Computed values

Q: What does PBE0-D3(BJ)/SMD//B3LYP-D4 give for the Si–Ge bond-breaking reaction in the etching of SiGe by aqueous OH⁻ with N(CH3)4⁺, modeled by the SiH(OH)2-GeH3 cluster (3 additional explicit water molecules, 1 M preassociated etchant, associative pathway) (remark: this method missed its lab check; in ωB97M-V/SMD it lies below a neighboring minimum, so is no barrier from that side)?
A: The Gibbs energy of the second transition state relative to the separated reactants (Si-Ge breaks, 25 °C) is -0.2 kJ/mol.